Calculated properties

AuNi (space group P4/nmm, no. 129), (001) surface plane, 6.9 Å thick layer / DFT-LDA / vacuum work function: 5.42 eV
AuNb2 (space group P4/nmm, no. 129), (100) surface plane, 8.4 Å thick layer / DFT-LDA / vacuum work function: 3.62 eV
Nb2Hf2CN2 (space group Imm2, no. 44), (100) surface plane, 11.0 Å thick layer / GGA-PBEsol / vacuum work function: 3.16 eV
Mn2As (space group F-43m, no. 216), (110) surface plane, 3.9 Å thick layer / HSE (remark: doubtful) / vacuum work function: 3.86 eV
VSe5 (space group Cmcm), sheet, 1 layer / rVV10 / vacuum work function: 4.73 eV
Ag8Pd (space group I4/mmm, no. 139), (110) surface plane, 12.1 Å thick layer / HISS / vacuum work function: 4.14 eV
MoWS2Te2 (space group Pm, no. 6), nanosheet, thickness of 2 layers / r²SCAN+D3(BJ) (remark: doubtful) / vacuum work function: 5.91 eV
MoNb4 (space group I4/m, no. 87), (110) surface plane, 15.4 Å thick layer / GGA-PBEsol / vacuum work function: 3.77 eV
La5IrGa2 (space group Pbam), (100) surface, 15.8 Å film / GGA-PBEsol / vacuum work function: 2.56 eV
Zn2BaSb2 (space group P4/nmm, no. 129), (100) surface plane, 10.1 Å thick layer / HSE / vacuum work function: 3.55 eV
AlCo3Sc2 (space group P6_3/mmc, no. 194), (10-10) surface plane, 4.3 Å thick layer / r²SCAN (remark: doubtful) / vacuum work function: 3.31 eV
Nb2Ta2CN3 (space group P-3m1, no. 164), (11-20) surface plane, 7.7 Å thick layer / optB88-vdW / vacuum work function: 4.42 eV
SnIrCa, (100) thin film, ca. 11 Å thick, in the ordered crystal's own setting, outermost Ca sites occupied by Mg / rMS-RPBEl / vacuum work function: 4.09 eV
Hf2TaRu (space group P4/mmm), (110) surface, 6.8 Å film / MS1 / vacuum work function: 4.17 eV
NiCo3Mn4 (space group I4/mmm, no. 139), (100) surface plane, 10.0 Å thick layer / r²SCAN / vacuum work function: 4.36 eV
GaAu2Zr, (110) thin film, thickness of about 9 Å, with substitution of the outermost Au by Ag / r²SCAN / vacuum work function: 4.37 eV
Sn2Ni (space group Pnma, no. 62), (010) surface plane, 4.0 Å thick layer / HISS / vacuum work function: 4.71 eV
WCr3, (110) film, about 8 Å thick, with Fe for the outermost Cr / GGA-PBEsol / vacuum work function: 4.91 eV
Fe2Pt2Ni3 (space group I4/mmm), (001) surface, 12.4 Å film / BLYP+SOC / vacuum work function: 4.61 eV
HfAg2Cl6, neutral Ag vacancy defect in a sheet, 36 atoms per supercell / BEEF-vdW / vacuum work function: 7.36 eV
IrMn2N (space group P-6m2, no. 187), (11-20) surface plane, 6.6 Å thick layer / HSE (remark: doubtful: the result may owe much to the strain of another method's geometry) / vacuum work function: 4.04 eV
Zn5Ni2La (space group Immm, no. 71), (010) surface plane, 3.6 Å thick layer / GGA-PBEsol / vacuum work function: 3.64 eV
InTi3S6 (space group R-3, no. 148), (11-20) surface plane, 8.7 Å thick layer / GGA-PBEsol / vacuum work function: 5.16 eV
TiB (space group Cmcm), (100) surface, 4.9 Å film / rMS-RPBEl / vacuum work function: 3.70 eV
AlMnSi (space group I4mm, no. 107), (110) surface plane, 10.6 Å thick layer / r²SCAN (remark: doubtful) / vacuum work function: 4.20 eV
Au5Cu (space group P-62m), (10-10) surface, 17.0 Å film / r²SCAN+SOC / vacuum work function: 5.01 eV
Rh2Zn4GeSi (space group P-6m2), (11-20) surface, 4.1 Å film / optB88-vdW / vacuum work function: 4.79 eV
Mo5NbTa4 (space group P4/mmm, no. 123), (110) surface plane, 9.0 Å thick layer / HSEsol / vacuum work function: 4.77 eV
MoW2N3 (space group P-6m2, no. 187), (11-20) surface plane, 8.5 Å thick layer / r²SCAN+rVV10 / vacuum work function: 4.54 eV
PtMg4Si2 (space group R-3m, no. 166), (11-20) surface plane, 4.4 Å thick layer / GGA-PBEsol / vacuum work function: 3.66 eV
FePt5 (space group P4/mmm), (110) surface, 7.7 Å film / HSE / vacuum work function: 5.30 eV
Zn4LaMg2 (space group I4/mmm, no. 139), (100) surface plane, 3.5 Å thick layer / HISS+SOC / vacuum work function: 3.85 eV